[PBEsol on HSE06 geometries] 4H-SiC, Ti–O defect pair (TiSi–OC), 4H polytype, charge -1, spin 1/2, on the hexagonal site of C and the quasi-cubic site of Si, about Cs symmetry, nucleus: Ti with 1 O at 2.04 Å, 3 C at 2.07 to 2.30 Å and 1 Si at 2.61 Å, part of the defect and with the most spin (remark: transition-metal guests' couplings missed their lab check; much of the isotropic part may be the PAW potential's error; the orbital term is left out, and may be large): isotropic part of the ⁴⁷Ti hyperfine tensor = 14.6 MHz
[PBEsol] α-cristobalite SiO2(101) with a single-silanol density of 4.9 nm⁻², band of the rock of CH3 bonded to Si (the highest in wavenumber of 3 such; 3 modes per cell) at the reacting site before the step O-SiMe3* + BCl3 → O-BCl2* + SiMe3Cl (earlier: SiMe3(NMe2) binds at O-H and loses NMe2 as HNMe2), 1.6 nm² surface cell (remark: not checked against measurements; rough, from few k-points): infrared band strength per cell, summed over the two in-plane axes = 390 km/mol
[HSE06 ΔSCF on r2SCAN+rVV10 geometries] hydroxylated (-111) surface of monoclinic HfO2 with 2.3 terminal and 2.3 bridging OH groups per nm², O atom (in HOZn; bonded to H and Zn, and to Hf of the surface) of the adsorbed product of the step O-ZnEt* + H2O → O-Zn(OH)* + C2H6 (earlier: ZnEt2 binds at O-H and loses Et as C2H6), 0.76 nm⁻² coverage (remark: not checked against measurements; the product may have lower forms): O 1s core-level shift with respect to O bound to 2 H atoms in gaseous H2O = -3.09 eV
[r2SCAN ΔSCF on r2SCAN+rVV10 geometries] pristine tantalum (110) substrate, Cl atom (bonded to Mo, and to 3 Ta of the surface; one of 4 alike) of intact adsorbed MoCl5, 0.81 nm⁻² coverage (remark: its lab check passed, but had no case like this; at best metastable, as a reacted form is lower): EB(Cl 2p3/2) (EF = 0, calibrated to one experimental line) = 199.98 eV
[RPBE] cubic CoSi2 [Fm-3m], single additional In atom, on a Si site, having kicked out the Si atom (remark: not checked against measurements; a lower pair with a displaced host atom isn't counted): relative formation energy of In (most stable site = 0) under extreme Co-rich conditions, at which a native defect forms at no energy cost = 1.39 eV, relative formation energy of In (most stable site = 0) under extreme Si-rich conditions, at which a native defect forms at no energy cost = 0.94 eV, E_f − E_f,min for In sites at mid-range chemical potentials = 1.16 eV
[RPBE on rescaled r2SCAN geometries] NbP [I41md], free-standing 0.66 nm thick (112) film, 6 atomic layers, unlike faces with the top one Nb-terminated, with 3.4 N atoms/nm² adsorbed in an ordered layer on the top face, 300 K, current along [1-10] (remark: not checked against measurements; functionals differ widely on its moments; very sensitive to the Fermi level): Sharvin conductance per unit width = 2.10 G₀/nm, ballistic Landauer conductance per cross-sectional area G/A = 0.246 ×10¹⁵ S/m², ballistic conductance per area normalized to the bulk value = 3.59, conductivity relative to bulk at the same constant relaxation time = 1.28, ballistic conductance ratio G/G_clean (same crystallographic direction) = 0.602
[r²SCAN] crystalline InGaZnO4 (R3m) containing 4.9×10²⁰ cm⁻³ of substitutional F on 1% of the O positions, layered host with Ga and Zn in separate planes, neutral periodic dopants, site surrounded by 1 Ga and 3 Zn, undoped r2SCAN lattice kept, Wyckoff site symmetry 3m, no SOC (remark: the same calculation in HSE06 missed its lab check; another form is close in energy, and other methods may prefer it): calculated electron-induced band gap change in the pristine host (jellium model, equal carrier density) = -0.001 eV, increase in the optical gap ΔEg,opt (undoped host, equal electron density in jellium) = 0.795 eV, optical effective mass of the undoped host with the same number of electrons added in a jellium background = 0.354 m0, unscreened free-carrier plasma energy of the undoped crystal with as many electrons and a uniform neutralising background = 1.38 eV
[one-shot HSE06 on r2SCAN+rVV10 orbitals and geometries] 5-cation-layer CeO2(111) slab (fluorite, Fm-3m) in vacuum, NH3 coverage of 3 per 51 Å² on each side (remark: not checked against measurements; some molecules are loosely bound and turn easily; sensitive to the arrangement of H; one-shot gaps come out too wide in this compound; the k-mesh can miss a band edge): EA (bulk band edge, mean of both faces) = 1.33 eV
[r2SCAN+rVV10 on rescaled r2SCAN geometries] cubic RuTi [Pm-3m], interstitial Cl atom (Cl_i), lowest-energy site, Cl coordinated by 2 Ru and 4 Ti, Cl from HCl with H2 as by-product (remark: not checked against measurements): E_sol (no ZPE) = 5.97 eV, solution energy with zero-point vibrational energy (ZPVE) evaluated at the r2SCAN level = 5.99 eV
[optB88-vdW on rev-vdW-DF2 geometries] bare Ag(111), ordered monolayer of the alcohol C8H18O (R-OH → RO* + ½ H2, R = octyl) (remark: this kind of calculation missed its lab check): energetically most favorable coverage on a per-molecule basis (out of 3.97, 4.63 and 5.56) = 4.63 molecules/nm²
[r2SCAN+rVV10] distorted cubic TaN(100) without adsorbates, surface Ta atom (bonded to 5 N, and to Cl of the adsorbate; 0.5 Å below the adsorbate-free surface's top heavy atom) beside adsorbed atomic Cl, 0.65 nm⁻² coverage (remark: the thin slab distorts; the surface is metastable, as it has a lower form): d_min(Ta–N) = 2.19 Å, longest Ta–N bond length = 2.35 Å, r(Ta_surf–Cl_ads) = 2.40 Å
[PBEsol] periodic (110) heterostructure of alternating BaTiO3 and BaZrO3 perovskite layers, 3 and 1 cation planes in turn, stress-free, space group Pmm2, pseudocubic axes a ≤ b, single domain at 0 K and fixed strain (remark: the same calculation in r2SCAN+rVV10 missed its lab check; the cell is polar, so this may be a frozen ferroelectric's response): mean out-of-plane relative permittivity over a field sweep of ±1 MV cm⁻¹ = 132, polarization change ΔP⊥ under 1 MV/cm applied normal to the layers = 11.56 μC/cm², stored energy density ∫E dP from 0 to 1 MV/cm normal to the layers = 5.21 J/cm³
[harmonic transition-state theory on RPBE//rev-vdW-DF2] the reaction MoO2Br2* → MoO2Br* + Br* on Si-terminated Mo3Si(110) precovered with 11.8 O per nm², 1.35 nm² cell (remark: the layer has a lower arrangement that the search missed; the saddle has no imaginary mode on a rigid slab; the surface itself rearranges; the layer rearranges into a higher form than its reference, and a lower one may exist; any barrier to entering the layer is left out): log10 of the reactive sticking coefficient at 300 °C, neglecting site blocking by the layer = -11.2
[r²SCAN] MoN [Pnma], interstitial B, most stable site, B takes a site of N and pushes that atom out, B next to 1 N, host N displaced off the lattice sites: q_Bader(B) = 0.39 e, Bader atomic volume of boron = 6.0 Å^3
[r2SCAN + T-matrix] zinc-blende BP [F-43m], F on P's site, neutral, F relaxed off the site (remark: not checked against measurements): minimum resonant phonon-scattering frequency, sharp or broad, from the phase shifts δ(ω) = 4.4 THz
[PBEsol ΔSCF on r2SCAN+rVV10 geometries] (2×1)-reconstructed Si0.5Ge0.5(100) with each dimer atom capped by a single Cl, O atom (in O3Ru; bonded to Ru) of reacted RuO4 (split into O2Ru (on Ge and Si), O (on Ge and Si) and O (on Si)), 0.82 nm⁻² coverage (remark: its lab check passed, but had no case like this; one random arrangement of the alloy; other products may be lower; less sure, as electrons probably drifted into a level that the hole pulls down): O 1s binding energy (referenced to the vacuum level of the adsorbate-free surface, calibrated to one measured line) = 536.24 eV
[LAK on r2SCAN geometries] amorphous InGaZnO_x (In/Ga/Zn molar ratio 3/1/1), Zn atom (bonded to 3 O; to 4 O without the defect; 3.63 Å from the defect) at interstitial H (charge -1; as a hydroxyl; nearest metals Ga at 2.6 Å, Ga at 2.7 Å, In at 2.7 Å, In at 2.8 Å and In at 3.2 Å) (remark: such values missed their lab check; a learned potential made the glass; metals trap two of the electrons, and in HSE06 such forms are almost never as stable as charge +1): ⁶⁷Zn quadrupolar coupling constant C_Q = 31.1 MHz
[r²SCAN] V_O–Cl complex near the a-HfO2/a-InGaZnO4 interface, a-HfO2 side of interface 1, d = 5.7 Å (remark: one site in one model; shallow levels aren't counted; the passivant doesn't stay bonded at the defect; includes a wider rearrangement of the stack; its depth differs with its charge): equilibrium trap charge state with EF at Ev of a-InGaZnO4 = 3 e, q at EF = E_CBM of amorphous InGaZnO4 = 1 e
[r2SCAN ΔSCF] amorphous oxide of In and Ga in the atomic ratio 1:2, Ga atom (neighbours O at 1.88, 1.91, 1.92 and 1.93 Å; H at 1.72 Å; nearest metal Ga at 2.83 Å; 1.72 Å from the defect) at interstitial H (charge -1; as H on metal; nearest metals Ga at 1.7 Å, In at 2.1 Å, Ga at 2.5 Å, Ga at 3.1 Å and Ga at 3.4 Å) (remark: not checked against measurements; a learned potential made the glass; usually not the lowest form at this charge; without the cell's charged background, about 0.2 eV higher per unit of positive charge): ΔBE(Ga 2p) relative to the Ga mean in the defect-free film = -0.20 eV
[r2SCAN on r2SCAN+rVV10 geometries] t-ZrO2 (100) slab in vacuum (P42/nmc, 8 cation layers), indices for (a, b, c) = (3.6, 3.6, 5.2) Å, 3 H2O(ads) per 37 Å² on each side (remark: not checked against measurements; it may have no barrier to the lower form; only metastable): E − E_ref (ref.: bulk monoclinic P21/c with isolated H2O at 0 K) = 24.2 meV per cation
[r2SCAN-D4/SMD//B3LYP-D4] reaction of SiF3-SiH3 with H2O2/HCl in water (Si-Si bond oxidation, silicon cluster model), microsolvated by 3 additional waters, 1 M etchant with its components preassociated, oxidation via a stepwise route (remark: this method missed its lab check): ΔG of the reactant complex vs. separated reactants (25 °C) = 22.6 kJ/mol, free energy of the adduct intermediate relative to the isolated reactants at 25 °C = 36.9 kJ/mol, relative Gibbs energy of transition state 2 (separated reactants = 0), formation of 2 Si–O bonds, cleavage of Si–Si and O–O, 25 °C = 29.0 kJ/mol, Gibbs free energy of the product complex relative to the separated reactants at 25 °C = -512.8 kJ/mol
[DD-RSH-CAM] cubic GaAl3P4 [P-43m], Ba dopant on an Al site (BaAl), atomically ordered alloy: Ba–P nearest-neighbour bond length for charge -1 = 2.87 Å, Δr(Ba) from the lattice site, q = -1 = 0.37 Å
[r2SCAN+rVV10] SrTiO3(001) (tetragonal, TiO2-terminated), bare before adsorption of 9.9 HCl per nm², 1.21 nm² supercell (remark: a rebuilt layer, which a real surface needn't reach): valence band edge of the top half of the slab, referenced to the vacuum level = -7.94 eV, conduction band edge of the slab's upper half on the absolute (vacuum) scale = -5.67 eV
[r2SCAN with HSE06 band edges] zincblende ZnSe [F-43m], I dopant on a Se site (ISe), at the chemical-potential limit giving the lowest formation energy, Δμ(I) = -1.06 eV, Δμ(Se) = -1.7 eV (elemental references) (remark: not checked against measurements): defect formation energy at the valence band maximum (q = +1) = -0.98 eV, E_form (EF at midgap) = 0.23 eV